Computed values

Calculations on Ge3SiZr4 (Pmm2, No. 25) with PBE yield a heat of formation of -0.6 eV per atom.

Calculations on AlCa3 (Fm-3m, No. 225) with PET-MAD-S 1.6 (machine-learned potential) yield a heat of formation of -0.1 eV per atom.

With PBE+U, we obtain for K2MnC2O6 (Fdd2) a heat of formation of -2.1 eV per atom.

With PBEsol, we obtain for ZrNbTi2Si4 (Pmm2) a heat of formation of -0.6 eV per atom.

Calculations on HfO6Sr2Ti (P4/mmm, No. 123) with PBEsol yield a heat of formation of -3.3 eV per atom.

With r2SCAN+rVV10, we obtain for O3SnZn (R32, No. 155) (remark: doubtful: it includes the strain energy of another functional's geometry) a heat of formation of -1.9 eV per atom.

Calculations on Ni6SiS2 (I4mm) with PBEsol yield a heat of formation of -0.5 eV per atom.

Calculations on Nb3P4Ta (P3m1, No. 156) with r²SCAN (remark: doubtful: it includes the strain energy of another functional's geometry) yield a heat of formation of -0.2 eV per atom.